| compound | symmetry | method | remark | highest polar longitudinal frequency [cm-1] |
|---|---|---|---|---|
| RbScCr2O8 | P-3m1, #164 | r²SCAN | has imaginary modes | 1045 |
| MgBeSn2As4 | I-4, #82 | r²SCAN and r²SCAN+rVV10 | - | 494 |
| CaMg2CrN4 | Pmn21, #31 | r²SCAN | - | 907 |
| Cd3Se2S | Cc, #9 | r²SCAN and r²SCAN+rVV10 | - | 287 |